Simulation summary

crystal, symmetry, case, functional, remark, result
WMo2VS8, P3m1, "neutral W-on-Mo antisite (site 1 of 2), 36-atom cell", HSE06+D3(BJ), -, M_tot per cell 3.08 Bohr magnetons; maximum local spin moment 1.165 Bohr magnetons
tetragonal Cu4FeS4, I-42m, "Co substituting for Fe (Co_Fe), 1/4 substitution", PBEsol+DMFT, -, max. long-lived d moment (PM state) 2.853 Bohr magnetons; max. d-shell μ_inst 3.050 Bohr magnetons
orthorhombic Sn5Sr(010) slab, Immm, 13.9 Å thin film, PBEsol, -, surface energy 0.7 J/m²
tetragonal Ba2F2Fe2OSe2(100) slab, I4/mmm, 6.2 Å thin film, PBEsol, -, avg. NN distance r_NN 2.337 Å; separation of the film's two opposite outermost atomic planes 4.558 Å; minimum distance between any two atoms 1.885 Å
tetragonal Mo2NbTa, P4/mmm, "W substituting for Mo (W_Mo), W doping level: 25%", PBEsol, -, density of states within about 0.4 eV of the Fermi energy 0.694 states/eV per atom
orthorhombic Al3Zn3Zr2, Pmmm, "Hf substituting for Zr (Hf_Zr), 1/8 substitution", PBEsol, -, density of states within about 0.4 eV of the Fermi energy 0.288 states/eV per atom
tetragonal BaGe2NiRu(100) slab, I-4m2, 8.1 Å thin film, r2SCAN, -, workfunction 3.4 eV
trigonal As2Cs3Na2Rb, P3m1, -, r2SCAN, doubtful, harmonic average of the effective mass of holes over crystal directions 2.524 mₑ